amorphous In-Ga-Zn oxide (In:Ga:Zn = 10:1:1), In atom (neighbours O at 2.08, 2.11, 2.21 and 2.39 Å; H at 1.80 Å; nearest metal Ga at 3.29 Å; 1.8 Å from the defect) at interstitial H (charge -1; as H on metal; nearest metals In at 1.8 Å, In at 2.7 Å, In at 2.7 Å, In at 3.1 Å and In at 3.1 Å)
functional: DFT (r2SCAN)
remark: not checked against measurements; a learned potential made the glass; usually not the lowest form at this charge; without the cell's charged background, about 0.2 eV higher per unit of positive charge; with the core hole its sign may differ
In 1s binding energy shift in the initial-state approximation, relative to the In mean in the pristine film: 0.14 eV
In 1s binding energy shift without final-state effects, relative to the same atom in the absence of the defect: -0.51 eV

a-InGaZnO4 (cooling rate 270 K/ps), In atom (bonded to 6 O; 3.58 Å from the defect) at an O vacancy (charge +2; the missing O was bonded to 1 In, 1 Ga and 1 Zn; nearest metals Zn at 1.7 Å, In at 2.1 Å, Ga at 2.9 Å, Zn at 3.2 Å and Zn at 3.5 Å)
functional: DFT (r2SCAN)
remark: not checked against measurements; a learned potential made the glass; includes a lasting rearrangement of the glass; without the cell's charged background, about 0.2 eV higher per unit of positive charge; with the core hole its sign may differ
In 1s binding energy shift in the initial-state approximation, relative to the In mean in the pristine film: 0.71 eV
In 1s binding energy shift without final-state effects, relative to the same atom in the absence of the defect: 0.78 eV